Crystal	System	Method	Remark	E_sol (wurtzite ZnO consumed, monoclinic ZrO2 released) [eV per Zn]
t-ZrO2 (101) slab in vacuum (P42/nmc, 6 cation layers)	Miller indices based on a 3.6 × 3.6 × 5.2 Å unit cell, unpassivated, 1 Zn_Zr + 1 V_O per 45 Å² cell, Zn in the surface cation layer	one-shot HSE06 on r2SCAN+rVV10 orbitals and geometries	not checked against measurements; the doped film is only metastable	0.220